DFT results

Task: estimate the DFT-r2SCAN result for a near-interface Si dangling bond backed by three O, SiO2 on Si0.75Ge0.25(110) strained to Si (4.3 Å into the amorphous SiO2 from interface 2, total charge +1, reaction: Si-H + H on an anion → bare Si + H2) (remark: one path at one site in one model; the same calculation in HSE06 missed its lab check).
Answer: relative IS energy (reference: neutral dangling bond alone + H2 gas + hole at Ev of Si0.75Ge0.25) -0.69 eV, transition-state energy relative to an isolated neutral dangling bond, gas-phase H2 and a hole at the valence-band maximum of Si0.75Ge0.25 0.14 eV and product-state energy referenced to the neutral dangling bond alone, gaseous H2 and a hole at the valence band edge of Si0.75Ge0.25 0.00 eV